r2SCAN+U+rVV10 gives MnS2O6F2 (manganese(II) fluorosulfate) (P-3, #147) an average vibrational frequency of the manganese atoms of 187 cm⁻¹, an average vibrational frequency of the sulfur atoms of 690 cm⁻¹, an average vibrational frequency of the oxygen atoms of 516 cm⁻¹ and an average vibrational frequency of the fluorine atoms of 356 cm⁻¹.
HSE06 with spin–orbit coupling predicts that hole carriers in La2Te4O11 (C2/c, #15) has a Seebeck coefficient S at T = 900 K and doping concentration 1e+18 cm⁻³ of 730 uV/K, a Seebeck coefficient S at T = 900 K and doping concentration 1e+19 cm⁻³ of 532 uV/K, a Seebeck coefficient S at T = 900 K and doping concentration 1e+20 cm⁻³ of 336 uV/K and a Seebeck coefficient S at T = 900 K and doping concentration 1e+21 cm⁻³ of 155 uV/K.
HSE06 with spin–orbit coupling gives hole carriers in Cu3VTe3Se (R3m, #160) a Seebeck coefficient S at T = 600 K and doping concentration 1e+18 cm⁻³ of 486 uV/K, a Seebeck coefficient S at T = 600 K and doping concentration 1e+19 cm⁻³ of 292 uV/K, a Seebeck coefficient S at T = 600 K and doping concentration 1e+20 cm⁻³ of 137 uV/K and a Seebeck coefficient S at T = 600 K and doping concentration 1e+21 cm⁻³ of 77 uV/K.
r2SCAN+U predicts that silver chromium fluoride (Ag2CrF6) (P-1, #2) has an E_form of -2.06 eV/atom.
DFT-r2SCAN gives BeCdGe2P4 (I-4) (at 300 K) a phonon frequency at which cumulative κ_lat reaches 50% of the total of 47 cm⁻¹ and a phonon frequency at which cumulative κ_lat reaches 90% of the total of 110 cm⁻¹.
DFT-r2SCAN predicts that titanium copper silicide (TiCuSi) (Pnma, #62) has an orientation-averaged linear CTE (1000 K) of 11.4 10⁻⁶/K and an orientation-averaged linear CTE (1300 K) of 11.6 10⁻⁶/K.
DFT-r2SCAN predicts that Ti3B2 (P4/mbm) has a 298 K rms displacement ⟨u_c²⟩^(1/2) of titanium atoms of 0.061 Å, a u_rms,⊥c(Ti, 298 K) of 0.059 Å, a 298 K rms displacement ⟨u_c²⟩^(1/2) of boron atoms of 0.072 Å and a u_rms,⊥c(B, 298 K) of 0.068 Å.
r2SCAN with spin–orbit coupling predicts that tantalum aluminum carbide (Ta3AlC2) (P6_3/mmc, #194) (remark: The undoped crystal's own electrons and holes change the coefficient by 10 μV/K or more up to 10²⁰ per cm³ at 300 K, up to 10²¹ at 600 K and up to 10²¹ at 900 K, and the second set's often at heavier doping and lower temperature too. Those values, of which some even have their sign reversed, hang on the overlap, and on giving electrons and holes the same relaxation time. r2SCAN can close a real gap. HSE06 gives these bands no gap) has a n_i(300 K) of 1.3e+20 cm^-3, a n_i(600 K) of 2.1e+20 cm^-3 and a n_i(900 K) of 3.7e+20 cm^-3.